{"compound": "InGaZnO4 quenched into the amorphous state at 3 K ps⁻¹", "system": "O atom (bonded to 1 In, 1 Ga and 1 Zn; to 1 In, 2 Ga and 1 Zn without the defect; 3.69 Å from the defect) at interstitial H (charge -1; as H on metal; nearest metals Zn at 1.6 Å, In at 1.8 Å, In at 3.4 Å, In at 3.4 Å and Zn at 3.4 Å)", "method": "r2SCAN", "remark": "not checked against measurements; a learned potential made the glass; usually not the lowest form at this charge; includes a lasting rearrangement of the glass; without the cell's charged background, about 0.2 eV higher per unit of positive charge; with the core hole its sign may differ", "initial-state O 1s binding-energy shift (relative to its element's mean in the defect-free film) [eV]": -0.46, "initial-state O 1s binding-energy shift (relative to the same atom without the defect) [eV]": -0.57}